Computed values

the gas-phase ligand exchange Ni(tmeda)Cl2 + Al(CH3)3 → Ni(tmeda)(CH3)Cl + Al(CH3)2Cl, tmeda: tetramethylethylenediamine by collision-limit rate theory on ωB97M-V//ωB97X-D3(BJ) (remark: not checked against measurements; no saddle was found, and the real rate may be far lower; a ground state's spin is unsure) => decadic logarithm of an upper limit on the reaction rate constant in cm³ per molecule per second at 100 °C in the high-pressure limit -12.7, decadic logarithm of an upper limit on the reaction rate constant in cm³ per molecule per second at 200 °C in the high-pressure limit -11.8, decadic logarithm of an upper limit on the reaction rate constant in cm³ per molecule per second at 300 °C in the high-pressure limit -11.2, decadic logarithm of an upper limit on the reaction rate constant in cm³ per molecule per second at 400 °C in the high-pressure limit -10.8
gas-phase abstraction pathway from MoF6 + GeH3 to MoF5 + GeH3F by collision theory for hard spheres 5 Å across (remark: not checked against measurements; no saddle was found, and the real rate may be far lower) => decadic logarithm of an upper limit on the reaction rate constant in cm³ per molecule per second at 100 °C in the high-pressure limit -9.5, decadic logarithm of an upper limit on the reaction rate constant in cm³ per molecule per second at 200 °C in the high-pressure limit -9.5, decadic logarithm of an upper limit on the reaction rate constant in cm³ per molecule per second at 300 °C in the high-pressure limit -9.4, decadic logarithm of an upper limit on the reaction rate constant in cm³ per molecule per second at 400 °C in the high-pressure limit -9.4
the gas-phase abstraction SiH3N(CH3)2 + Br → SiH2N(CH3)2 + HBr by collision-limit rate theory on ωB97M-V//ωB97X-D3(BJ) (remark: no saddle was found, and the real rate may be far lower) => decadic logarithm of an upper limit on the reaction rate constant in cm³ per molecule per second at 100 °C in the high-pressure limit -10.5, decadic logarithm of an upper limit on the reaction rate constant in cm³ per molecule per second at 200 °C in the high-pressure limit -10.0, decadic logarithm of an upper limit on the reaction rate constant in cm³ per molecule per second at 300 °C in the high-pressure limit -9.8, decadic logarithm of an upper limit on the reaction rate constant in cm³ per molecule per second at 400 °C in the high-pressure limit -9.6
the gas-phase protolysis GaF3 + HN(CH3)2 → Ga(N(CH3)2)F2 + HF by collision-limit rate theory on CCSD(T)//ωB97X-D3(BJ) (remark: the same calculation in ωB97M-V missed its lab check on rates; no saddle was found, and the real rate may be far lower; the pair may be trapped as a complex) => decadic logarithm of an upper limit on the reaction rate constant in cm³ per molecule per second at 100 °C in the high-pressure limit -12.0, decadic logarithm of an upper limit on the reaction rate constant in cm³ per molecule per second at 200 °C in the high-pressure limit -11.6, decadic logarithm of an upper limit on the reaction rate constant in cm³ per molecule per second at 300 °C in the high-pressure limit -11.3, decadic logarithm of an upper limit on the reaction rate constant in cm³ per molecule per second at 400 °C in the high-pressure limit -11.1
the gas-phase protolysis RhCl(CO)2 + HBr → RhBr(CO)2 + HCl by collision-limit rate theory on PBE0-D3(BJ)//ωB97X-D3(BJ) (remark: the same calculation in ωB97M-V missed its lab check on rates; no saddle was found, and the real rate may be far lower) => decadic logarithm of an upper limit on the reaction rate constant in cm³ per molecule per second at 100 °C in the high-pressure limit -9.5, decadic logarithm of an upper limit on the reaction rate constant in cm³ per molecule per second at 200 °C in the high-pressure limit -9.5, decadic logarithm of an upper limit on the reaction rate constant in cm³ per molecule per second at 300 °C in the high-pressure limit -9.4, decadic logarithm of an upper limit on the reaction rate constant in cm³ per molecule per second at 400 °C in the high-pressure limit -9.4
ZrF4 + GeH4 → ZrHF3 + GeH3F (gas-phase ligand exchange) by collision-limit rate theory on CCSD(T)//ωB97X-D3(BJ) (remark: not checked against measurements; no saddle was found, and the real rate may be far lower) => decadic logarithm of an upper limit on the reaction rate constant in cm³ per molecule per second at 100 °C in the high-pressure limit -32.1, decadic logarithm of an upper limit on the reaction rate constant in cm³ per molecule per second at 200 °C in the high-pressure limit -27.0, decadic logarithm of an upper limit on the reaction rate constant in cm³ per molecule per second at 300 °C in the high-pressure limit -23.7, decadic logarithm of an upper limit on the reaction rate constant in cm³ per molecule per second at 400 °C in the high-pressure limit -21.3